| Compound | Symmetry | Functional | Remark | Result |
|---|---|---|---|---|
| hexagonal Hf2VMn3 | P63/mmc | r2SCAN | - | largest atomic moment 2.58 μB; magnetisation 0.46 T; size of the spin polarisation at Fermi level 12 % |
| hexagonal Ti3Fe3GaGe2 | P-62m | r2SCAN | - | largest atomic moment 2.34 μB; magnetisation 0.00 T; size of the spin polarisation at Fermi level 0.00 %; lead of parallel spins over the best other order -86 meV per magnetic atom |
| orthorhombic MgNi2O4 | Imma | r²SCAN+U | - | largest atomic moment 1.66 μB; magnetisation 0.00 T; lead of parallel spins over the best other order -115 meV per magnetic atom |
| tetragonal Sc2FeCo | I4/mmm | r2SCAN | the magnetic order is undecided | largest atomic moment 2.27 μB; magnetisation 0.30 T; size of the spin polarisation at Fermi level 45 %; lead of parallel spins over the best other order 1 meV per magnetic atom |
| Mg7VO8 | R-3m | r²SCAN+U | - | largest atomic moment 2.16 μB; magnetisation 0.00 T; lead of parallel spins over the best other order -331 meV per magnetic atom |
| monoclinic Ca2Fe2TaN5 | P21 | HSE06 | - | largest atomic moment 3.64 μB; magnetisation 0.00 T; lead of parallel spins over the best other order -293 meV per magnetic atom |
| VPdCuP2 | Pnma | r²SCAN+rVV10 | the magnetic order is undecided | largest atomic moment 0.52 μB; magnetisation 0.00 T; size of the spin polarisation at Fermi level 0.00 %; lead of parallel spins over the best other order -2 meV per magnetic atom |
| InMo3N5 | P31m | r2SCAN | - | largest atomic moment 0.75 μB; magnetisation 0.00 T; size of the spin polarisation at Fermi level 0.00 %; lead of parallel spins over the best other order -55 meV per magnetic atom |
| tetragonal Tb3FeCr2Te4 | P4mm | r2SCAN | 4f moments left out; the magnetic order is undecided | largest atomic moment 3.54 μB; magnetisation 0.12 T; size of the spin polarisation at Fermi level 5 % |
| Fe2GeO5 | Pbam | HSE06 | - | largest atomic moment 4.03 μB; magnetisation 0.00 T; lead of parallel spins over the best other order -202 meV per magnetic atom |
| trigonal CoPdTiO6 | P312 | r²SCAN+U | - | largest atomic moment 0.91 μB; magnetisation 0.00 T; lead of parallel spins over the best other order -7.8 meV per magnetic atom |
| TaMoO | Cmc21 | r2SCAN | the magnetic order is undecided | largest atomic moment 0.34 μB; magnetisation 0.08 T; size of the spin polarisation at Fermi level 8 %; lead of parallel spins over the best other order 1 meV per magnetic atom |